r2SCAN run on monoclinic WNbCN (Pm) finished: density of states within about 0.2 eV of the Fermi level = 0.098 states/eV per atom
HSE12s+SOC run on rhombohedral Zn₂PdBa (R3̄m) finished: density of states within about 0.2 eV of the Fermi level = 0.564 states/eV per atom, mean Fermi velocity = 5.476 10⁵ m/s, shear modulus (Hill average) = 14.18 GPa, Young's modulus (Hill average) = 38.55 GPa, elastic constant C11 = 94.13 GPa, elastic constant C12 = 46.74 GPa
BEEF-vdW run on η-Sn₄Au (Ccce) finished: density of states within about 0.2 eV of the Fermi level = 0.504 states/eV per atom
PBEsol run on tetragonal CdLaHg₄ (P4/mmm) finished: density of states within about 0.2 eV of the Fermi level = 0.572 states/eV per atom, shear modulus (Hill average) = 7.99 GPa, Young's modulus (Hill average) = 22.90 GPa, elastic constant C11 = 55.52 GPa, elastic constant C12 = 53.58 GPa, elastic constant C13 = 56.02 GPa